First-principles data

Compound, Functional, Remark, Result
"loss of one H atom from adsorbed CCHCHCCCHO to the Mo(111) surface, leaving CCHCHCCCO* and H*", harmonic transition-state theory on RPBE//rev-vdW-DF2, -, "lg(k_fwd/s⁻¹) at 200 °C 8.1; lg(k_fwd/s⁻¹) at 300 °C 9.0; lg(k_fwd/s⁻¹) at 400 °C 9.7; log10(k_rev/s⁻¹) at 300 °C, per site at unit coverages 4.8"
"loss of one O atom from adsorbed HCOO to the Ir(211) surface, leaving HCO* and O*", harmonic transition-state theory on RPBE//rev-vdW-DF2, -, "lg(k_fwd/s⁻¹) at 200 °C -3.8; lg(k_fwd/s⁻¹) at 300 °C -1.0; lg(k_fwd/s⁻¹) at 400 °C 0.9; log10(k_rev/s⁻¹) at 300 °C, per site at unit coverages -0.9"
the reaction SiH2* → SiH* + H* on Ru(10-11), harmonic transition-state theory on optB88-vdW//rev-vdW-DF2, the same calculation in rev-vdW-DF2 missed its lab check on barriers, "lg(k_fwd/s⁻¹) at 200 °C 13.0; lg(k_fwd/s⁻¹) at 300 °C 13.1; lg(k_fwd/s⁻¹) at 400 °C 13.1; log10(k_rev/s⁻¹) at 300 °C, per site at unit coverages 6.1"
AlClI2* → AlI2* + Cl* on the Al-terminated θ-CuAl2(001) surface, harmonic transition-state theory on RPBE//rev-vdW-DF2, -, "lg(k_fwd/s⁻¹) at 200 °C 9.0; lg(k_fwd/s⁻¹) at 300 °C 9.6; lg(k_fwd/s⁻¹) at 400 °C 10.1; log10(k_rev/s⁻¹) at 300 °C, per site at unit coverages 9.6; log10 of the reaction probability per gas-surface collision at 300 °C 0.0"
reaction AlCpI* → AlI* + (Cp)* on Al-terminated Al3Ti(110), harmonic transition-state theory on RPBE//rev-vdW-DF2, -, "lg(k_fwd/s⁻¹) at 200 °C 6.9; lg(k_fwd/s⁻¹) at 300 °C 7.9; lg(k_fwd/s⁻¹) at 400 °C 8.7; log10(k_rev/s⁻¹) at 300 °C, per site at unit coverages 9.4"
the reaction C2H2* → CHC* + H* on Si-terminated C49-TiSi2(021) (axes a < c < b), harmonic transition-state theory on rev-vdW-DF2, this method missed its lab check on barriers, "lg(k_fwd/s⁻¹) at 200 °C 9.4; lg(k_fwd/s⁻¹) at 300 °C 10.1; lg(k_fwd/s⁻¹) at 400 °C 10.5; log10(k_rev/s⁻¹) at 300 °C, per site at unit coverages 9.5; log10 of the reaction probability per gas-surface collision at 300 °C 0.0"
surface reaction TaNI3(ads) + H(ads) → TaNI2(ads) + HI(ads) on N-terminated ε-TaN(10-11), harmonic transition-state theory on optB88-vdW//rev-vdW-DF2, "the same calculation in rev-vdW-DF2 missed its lab check on barriers; the barrier may be too low, as DFT didn't follow the whole path; the saddle is mainly another motion than the bond's breaking", "log10 of the forward rate constant in site⁻¹ s⁻¹ at 200 °C and unit coverages -12.9; log10 of the forward rate constant in site⁻¹ s⁻¹ at 300 °C and unit coverages -8.2; log10 of the forward rate constant in site⁻¹ s⁻¹ at 400 °C and unit coverages -4.9; log10(k_rev/s⁻¹) at 300 °C, per site at unit coverages 6.2"
the reaction AlH3* → AlH2* + H* on Al-terminated Al3Ta(110), harmonic transition-state theory on optB88-vdW//rev-vdW-DF2, the same calculation in rev-vdW-DF2 missed its lab check on barriers, lg(k_fwd/s⁻¹) at 200 °C 6.2; lg(k_fwd/s⁻¹) at 300 °C 7.6; lg(k_fwd/s⁻¹) at 400 °C 8.6; log10 of the reaction probability per gas-surface collision at 300 °C 0.0
I loss from SiI2OCH(CH2N(CH3)2)(CH3)* to give SiIOCH(CH2N(CH3)2)(CH3)* + I* on the Ni-terminated (100) facet of δ-Ni2Si (axis order b < a < c), harmonic transition-state theory on rev-vdW-DF2, this method missed its lab check on barriers, "lg(k_fwd/s⁻¹) at 200 °C 10.9; lg(k_fwd/s⁻¹) at 300 °C 11.1; lg(k_fwd/s⁻¹) at 400 °C 11.3; log10(k_rev/s⁻¹) at 300 °C, per site at unit coverages 6.9"
reaction HfN* → Hf* + N* on Hf/N-terminated HfN(100), harmonic transition-state theory on r2SCAN+rVV10//rev-vdW-DF2, the same calculation in rev-vdW-DF2 missed its lab check on barriers; the program warned about an electronic state, "lg(k_fwd/s⁻¹) at 200 °C -20.5; lg(k_fwd/s⁻¹) at 300 °C -14.7; lg(k_fwd/s⁻¹) at 400 °C -10.6; log10(k_rev/s⁻¹) at 300 °C, per site at unit coverages 10.7"
*BBB → *B2 + *B on the Co/Si-terminated CoSi(100) facet, harmonic transition-state theory on r2SCAN+rVV10//rev-vdW-DF2, the same calculation in rev-vdW-DF2 missed its lab check on barriers; the surface itself rearranges; an adsorbed atom has sunk below the surface; the saddle has no imaginary mode on a rigid slab; the slab's lower magnetic state isn't used, lg(k_fwd/s⁻¹) at 200 °C 2.0; lg(k_fwd/s⁻¹) at 300 °C 4.0; lg(k_fwd/s⁻¹) at 400 °C 5.3
"loss of one H atom from adsorbed CF3CHO to the Rh(111) surface, leaving CF3CO* and H*", harmonic transition-state theory on RPBE//rev-vdW-DF2, -, "lg(k_fwd/s⁻¹) at 200 °C 11.4; lg(k_fwd/s⁻¹) at 300 °C 11.7; lg(k_fwd/s⁻¹) at 400 °C 11.8; log10(k_rev/s⁻¹) at 300 °C, per site at unit coverages 6.5; log10 of the reaction probability per gas-surface collision at 300 °C -5.7"